Computed values

Q: What does r2SCAN give for GdPd (space group Cmcm)?
A: The local magnetic moment on Gd is 7.13 μB.

Task: estimate the r2SCAN result for Ti2Co7 (space group Fmmm).
Answer: local magnetic moment on Ti -0.63 μB

Q: What does r2SCAN+U give for quadruple perovskite CaCu₃Mn₄O₁₂?
A: The local magnetic moment on Cu is -0.67 μB, the local magnetic moment on Mn is 2.58 μB and the local magnetic moment on O is -0.06 μB.

Q: What does r2SCAN give for BaSrIrO₄ (space group I4mm)?
A: The local magnetic moment on Ir is 0.44 μB.

Task: estimate the r2SCAN+U+rVV10 result for KCuInCl₆ (space group C2).
Answer: local magnetic moment on Cu 0.61 μB

Task: estimate the r2SCAN+rVV10 result for RbCrTe₂ (space group R3m).
Answer: local magnetic moment on Cr 3.24 μB

Q: What does r2SCAN give for SrTa₂F₁₁ (space group Ibam)?
A: The local magnetic moment on Ta is 0.20 μB.

Q: What does r2SCAN+rVV10 give for C8H8EuNO9 (space group P-1)?
A: The local magnetic moment on Eu is 5.98 μB.

Task: estimate the r2SCAN+U result for MnPa₂MoO₈ (space group I-4m2).
Answer: local magnetic moment on Mn 4.38 μB and local magnetic moment on Mo -1.31 μB

Task: estimate the r2SCAN result for EuAlTaO5 (space group C2/c).
Answer: local magnetic moment on Eu 6.65 μB and local magnetic moment on Ta 0.04 μB

Task: estimate the r2SCAN result for Sr₃SnRuO₇ (space group I4mm).
Answer: local magnetic moment on Ru 1.16 μB

Q: What does r2SCAN+U give for KPuVO5 (space group C2/c)?
A: The local magnetic moment on Pu is 3.46 μB.